Computed values

HSE06-D3(BJ)//r2SCAN+rVV10 with a ωB97M-V cluster correction run on Si(110) surface with its remaining dangling bonds terminated by H, reaction SiH2Cl2(g) → SiHCl2* + H* (dissociative adsorption) at two bonded surface atoms (bare Si and bare Si), 1.25 nm² cell (remark: r2SCAN+rVV10 missed its lab check on barriers) finished: activation barrier relative to the adsorbed state = 0.40 eV, transition-state energy relative to the separated reactants = -0.07 eV, reverse activation barrier Ea(rev) = 2.42 eV, overall reaction barrier, maximum energy rise from any state to a subsequent state = 0.40 eV
ωB97M-V//r2SCAN+rVV10 run on methylated a-SiO2 representing SiOCH, with surface densities of 2.8 nm⁻² for Si-CH3 and 1.4 nm⁻² for OH, reaction OH* + Si(OH)(OtBu)3 → C12H27O4Si* + H2O (Si(OH)(OtBu)3 = tris(tert-butoxy)(hydroxy)silane), 1.45 nm² cell (remark: r2SCAN+rVV10 missed its lab check on barriers; one patch of a glass that a learned potential made; the slab may have a lower form) finished: activation energy from the adsorbed state = 1.52 eV, transition-state energy relative to the separated reactants = 0.38 eV